Compound	Space group	Theory	Remark	Result
TiV2Si2 (titanium vanadium silicide)	P4/mbm	HSE06	-	N(E) within ~0.2 eV of E_F 0.206 states/eV per atom
Ir-Al compound IrAl2	Immm	r2SCAN	-	N(E) within ~0.2 eV of E_F 0.169 states/eV per atom; avg. Fermi velocity v_F 8.336 10⁵ m/s; Drude plasma energy ħω_p averaged over directions 4.796 eV; (ρλ)_avg over directions 18.78 10⁻¹⁶ Ω m²
MgCd2ZnO4	R3m	AM05+U	doubtful: the gap is so narrow that the bands may be inverted	reciprocal of the direction-averaged inverse hole effective mass 0.398 mₑ
CaGd2InS (calcium gadolinium indium sulfide)	P4/mmm	PBEsol	not the ground state	compression modulus 55 GPa